Computed values

compound	case	functional	remark	result
amorphous indium gallium oxide with an atomic In:Ga ratio of 1:2	O atom (bonded to 1 In and 2 Ga; 2.97 Å from the defect) at interstitial H (charge +1; as a hydroxyl; nearest metals Ga at 2.4 Å, Ga at 2.4 Å, Ga at 3.0 Å, Ga at 3.1 Å and In at 3.4 Å)	r²SCAN	such values missed their lab check; a learned potential made the glass	¹⁷O C_Q 4.57 MHz; quadrupolar asymmetry parameter ηQ 0.80
amorphous gallium zinc oxide with an atomic Ga:Zn ratio of 1:2	O atom (bonded to 1 Ga and 3 Zn; 3.47 Å from the defect) at an O vacancy holding two H (charge +2; as one H on metal and a hydroxyl; the missing O was bonded to 2 Ga and 1 Zn; nearest metals Ga at 1.9 Å, Ga at 1.9 Å, Ga at 2.9 Å, Zn at 3.0 Å and Zn at 3.3 Å)	LAK on r2SCAN geometries	such values missed their lab check; a learned potential made the glass; the sign means little, as η is near 1	¹⁷O C_Q -1.79 MHz
amorphous indium zinc oxide with an atomic In:Zn ratio of 1:3	O atom (bonded to 1 In and 3 Zn; 3.39 Å from the defect) at an O vacancy (charge 0; the missing O was bonded to 1 In and 3 Zn; nearest metals Zn at 1.6 Å, Zn at 1.8 Å, Zn at 1.8 Å, In at 2.6 Å and Zn at 3.1 Å)	HSE06 on r2SCAN geometries	such values missed their lab check; a learned potential made the glass	¹⁷O C_Q -3.84 MHz
amorphous In-Ga-Zn oxide (In:Ga:Zn = 2:1:3)	O atom (bonded to 1 In and 3 Zn; 2.24 Å from the defect) at an O vacancy holding one H (charge -1; as H on metal; the missing O was bonded to 3 In and 1 Zn; nearest metals In at 2.0 Å, Zn at 2.4 Å, In at 2.4 Å, In at 2.5 Å and Zn at 2.9 Å)	r²SCAN	such values missed their lab check; a learned potential made the glass; metals trap two of the electrons, and in HSE06 such forms are almost never as stable as charge +1; includes a lasting rearrangement of the glass	¹⁷O C_Q 2.84 MHz; quadrupolar asymmetry parameter ηQ 0.40
amorphous In-Ga oxide (In:Ga = 2:1)	O atom (bonded to 3 In; 3.23 Å from the defect) at an O vacancy with one H 2.6 Å away (charge -1; as H on metal; the missing O was bonded to 3 In and 1 Ga; the metals nearest to the vacant site are In at 1.7 Å, Ga at 2.2 Å, In at 2.2 Å, Ga at 2.5 Å and Ga at 3.5 Å)	HSE06 on r2SCAN geometries	such values missed their lab check; a learned potential made the glass; metals trap two of the electrons, and in HSE06 such forms are almost never as stable as charge +1	¹⁷O C_Q 5.33 MHz
amorphous Ga-Zn oxide (Ga:Zn = 1:1)	O atom (bonded to 2 Ga and 1 Zn; 3.04 Å from the defect) at an O vacancy holding one H (charge -1; as H on metal; the missing O was bonded to 2 Ga and 1 Zn; nearest metals Ga at 1.4 Å, Ga at 2.0 Å, Zn at 2.0 Å, Ga at 3.3 Å and Ga at 3.5 Å)	r²SCAN	such values missed their lab check; a learned potential made the glass; metals trap two of the electrons; includes a lasting rearrangement of the glass	¹⁷O C_Q 5.42 MHz; quadrupolar asymmetry parameter ηQ 0.47
amorphous oxide with a metal composition of In:Ga:Zn = 1:3:6	O atom (bonded to 4 Zn at 1.93 to 2.20 Å), quenched, defect-free, sample ID 6	LAK on r2SCAN geometries	such values missed their lab check; a learned potential made the glass; the sign means little, as η is near 1	¹⁷O C_Q 1.13 MHz
amorphous gallium zinc oxide with an atomic Ga:Zn ratio of 5:1	O atom (bonded to 2 Ga and 1 Zn; 3.61 Å from the defect) at interstitial H (charge -1; as a hydroxyl; nearest metals Zn at 2.5 Å, Ga at 2.5 Å, Ga at 2.6 Å, Ga at 2.6 Å and Ga at 2.8 Å)	LAK on r2SCAN geometries	such values missed their lab check; a learned potential made the glass; metals trap two of the electrons	¹⁷O C_Q 5.25 MHz
amorphous indium zinc oxide with an atomic In:Zn ratio of 2:1	O atom (bonded to 4 In at 2.17 to 2.26 Å), quenched, defect-free, sample ID 4	LAK on r2SCAN geometries	such values missed their lab check; a learned potential made the glass; the sign means little, as η is near 1	¹⁷O C_Q 1.54 MHz
InGaZnO4 quenched into the amorphous state at 3 K ps⁻¹	O atom (bonded to 3 In; to 2 In and 1 Ga without the defect; 3.30 Å from the defect) at interstitial H (charge -1; as H on metal; nearest metals Zn at 1.6 Å, Ga at 1.7 Å, Zn at 3.0 Å, Ga at 3.2 Å and In at 3.3 Å)	r²SCAN	such values missed their lab check; a learned potential made the glass; usually not the lowest form at this charge	¹⁷O C_Q 3.24 MHz; quadrupolar asymmetry parameter ηQ 0.24
amorphous Ga-Zn oxide (Ga:Zn = 1:5)	O atom (bonded to 4 Zn; 3.42 Å from the defect) at interstitial H (charge -1; as H on metal; nearest metals Zn at 1.7 Å, Zn at 1.8 Å, Zn at 2.8 Å, Zn at 3.3 Å and Zn at 3.4 Å)	HSE06 on r2SCAN geometries	such values missed their lab check; a learned potential made the glass; usually not the lowest form at this charge	¹⁷O C_Q -2.86 MHz
amorphous In-Ga oxide (In:Ga = 3:1)	O atom (bonded to 3 In and 1 Ga; 2.55 Å from the defect) at interstitial H (charge -1; as H on metal; nearest metals Ga at 1.6 Å, Ga at 2.9 Å, In at 2.9 Å, In at 3.0 Å and Ga at 3.2 Å)	HSE06 on r2SCAN geometries	such values missed their lab check; a learned potential made the glass; usually not the lowest form at this charge	¹⁷O C_Q 1.56 MHz
amorphous oxide with a metal composition of In:Ga:Zn = 1:4:1	O atom (bonded to 1 In and 3 Ga; 3.14 Å from the defect) at an O vacancy (charge +2; the missing O was bonded to 1 In and 2 Ga; nearest metals Ga at 2.6 Å, In at 2.6 Å, Ga at 2.8 Å, Ga at 3.0 Å and Ga at 3.2 Å)	HSE06 on r2SCAN geometries	such values missed their lab check; a learned potential made the glass; the sign means little, as η is near 1	¹⁷O C_Q -2.97 MHz
amorphous indium zinc oxide with an atomic In:Zn ratio of 5:1	O atom (bonded to 3 In; 3.91 Å from the defect) at interstitial H (charge -1; as a hydroxyl; nearest metals In at 2.7 Å, In at 2.7 Å, In at 2.9 Å, In at 3.3 Å and In at 3.3 Å)	r²SCAN	such values missed their lab check; a learned potential made the glass; metals trap two of the electrons, and in HSE06 such forms are almost never as stable as charge +1; includes a lasting rearrangement of the glass	¹⁷O C_Q 5.08 MHz; quadrupolar asymmetry parameter ηQ 0.35
Ga2O3 (amorphous)	O atom (bonded to 3 Ga at 1.84 to 1.92 Å), quenched, defect-free, sample ID 5	r2SCAN with semicore states	such values missed their lab check; a learned potential made the glass	¹⁷O C_Q 6.48 MHz
amorphous oxide with a metal composition of In:Ga:Zn = 3:2:1	O atom (bonded to 2 In and 2 Ga; 2.74 Å from the defect) at an O vacancy holding two H (charge 0; as two H on metals; the missing O was bonded to 1 In, 1 Ga and 1 Zn; nearest metals Ga at 1.8 Å, Zn at 1.9 Å, In at 2.2 Å, Ga at 3.2 Å and Ga at 3.5 Å)	LAK on r2SCAN geometries	such values missed their lab check; a learned potential made the glass	¹⁷O C_Q 2.24 MHz